Simulation summary

formula	theory	remark	result
Fm-3m TaN(100) on P63/mmc Ru(10-10)	r2SCAN+rVV10	-	work per unit area to separate the interface into two free surfaces 4.19 J/m^2; shortest distance across the interface 2.35 Å; contact potential Vc -1.86 eV
Pm-3n Nb3Ge(100) on Fm-3m Cu(100)	r2SCAN+rVV10	-	work per unit area to separate the interface into two free surfaces 3.57 J/m^2; shortest distance across the interface 2.53 Å; contact potential Vc -0.569 eV
cubic sodium bromide (110) covered by sulvanite-type copper tantalum telluride (110), lattice match 2	r2SCAN+rVV10	-	work per unit area to separate the interface into two free surfaces 0.506 J/m^2; shortest distance across the interface 2.37 Å; interfacial dipole shift 0.530 eV
I4/mmm NbGa3(001) on Fm-3m Cu(100)	r2SCAN+rVV10	-	work per unit area to separate the interface into two free surfaces 2.85 J/m^2; shortest distance across the interface 2.34 Å; contact potential Vc -0.183 eV
I41/amd YSi2(001) on P63/mmc MnSb(10-10)	r2SCAN+rVV10	-	work per unit area to separate the interface into two free surfaces 1.53 J/m^2; shortest distance across the interface 2.37 Å; contact potential Vc -0.193 eV
orthorhombic Sr₃As₄(110) covered by tetragonal PZT 50/50 (110) [perovskite (100)]	r2SCAN+rVV10	-	work per unit area to separate the interface into two free surfaces 1.14 J/m^2; shortest distance across the interface 2.43 Å; interfacial dipole shift -0.260 eV
rhombohedral thallium antimony telluride (10-14) covered by cubic cadmium selenide (110)	r2SCAN+rVV10	-	work per unit area to separate the interface into two free surfaces 0.507 J/m^2; shortest distance across the interface 2.91 Å; interfacial dipole shift 0.577 eV
cubic titanium nitride (100) covered by tetragonal zirconium trialuminide (101), lattice match 2	r2SCAN+rVV10	-	work per unit area to separate the interface into two free surfaces 1.85 J/m^2; shortest distance across the interface 1.94 Å; contact potential Vc 1.45 eV
monoclinic hafnium triselenide (001) covered by rock-salt potassium fluoride (100)	r2SCAN+rVV10	-	work per unit area to separate the interface into two free surfaces 0.227 J/m^2; shortest distance across the interface 3.26 Å; interfacial dipole shift -0.470 eV
P63/mmc MoS2(0001) on R-3 ZnPdF6(01-12)	r2SCAN+rVV10	-	work per unit area to separate the interface into two free surfaces 0.293 J/m^2; shortest distance across the interface 2.77 Å; interfacial dipole shift -2.01 eV
orthorhombic barium magnesium fluoride (010) covered by hexagonal tantalum disilicide (0001), lattice match 2	r2SCAN+rVV10	this method failed a lab check: work of separation	work per unit area to separate the interface into two free surfaces 0.740 J/m^2
rhombohedral NaHoS₂(10-14) covered by fcc gold(100), lattice match 2	r2SCAN+rVV10	this method failed a lab check: work of separation	work per unit area to separate the interface into two free surfaces 0.953 J/m^2